## free-standing monolayer phosphorene with an Mo adatom
HSE06 results
remark: the same atoms are lower as another defect; not checked against measurements
formation energy when neutral (from bcc Mo): 2.79 eV

## interstitial Si inside the layer in free-standing monolayer 2H-MoSe2
HSE06 results
remark: the same atoms are lower as another defect; not checked against measurements
formation energy when neutral (from diamond-structure Si): 3.02 eV

## NH2 at an sulfur site in freestanding monolayer 2H-MoS2
rev-vdW-DF2 results
remark: not checked against measurements
formation energy when neutral (from N2 gas, H2 gas and α-S): 1.47 eV

## single Cl adatom on a freestanding 1T-HfS2 monolayer
HSE06 results
remark: not checked against measurements
formation energy when neutral (from Cl2 gas): 0.82 eV

## vacancy of W in free-standing monolayer WS2 (2H) under 2% biaxial compression
r2SCAN+rVV10 results
remark: not checked against measurements
formation energy when neutral (from bcc W): 6.94 eV
formation energy when neutral (W-rich): 6.94 eV
formation energy when neutral (S-rich): 4.43 eV

## V_N–In_B pair in isolated 1L h-BN
HSE06 results
remark: depends on the cell's size; a lower bound, as the guest's own compounds aren't counted; not checked against measurements
formation energy when neutral (B-rich, with In from solid In): 7.12 eV
formation energy when neutral (N-rich, with In from solid In): 7.12 eV

## carbon occupying one nitrogen site in a single layer of β-ZrNCl in vacuum
rev-vdW-DF2 results
remark: not checked against measurements
formation energy when neutral (from graphite and N2 gas): 4.22 eV

## Cr substituting for Zr in free-standing monolayer 1T-ZrSe2
r2SCAN+rVV10 results
remark: depends on the cell's size; not checked against measurements
formation energy when neutral (from bcc Cr and hcp Zr): 3.12 eV

## Nb substituting for Zr in free-standing monolayer 1T-ZrS2
r2SCAN+rVV10 results
remark: not checked against measurements
formation energy when neutral (from bcc Nb and hcp Zr): 2.40 eV

## S_Te point defect in suspended monolayer 2H-MoTe2
r2SCAN+rVV10 results
remark: not checked against measurements
formation energy when neutral (from α-S and solid Te): -0.94 eV

## Ge_W point defect in suspended monolayer 2H-WSe2
rev-vdW-DF2 results
remark: a lower bound, as the guest's own compounds aren't counted; not checked against measurements
formation energy when neutral (W-rich, with Ge from diamond-structure Ge): 4.02 eV
formation energy when neutral (Se-rich, with Ge from diamond-structure Ge): 2.54 eV

## Te on Se's site in free-standing monolayer GaSe
r2SCAN+rVV10 results
remark: not checked against measurements
formation energy when neutral (from solid Te and solid Se): 0.64 eV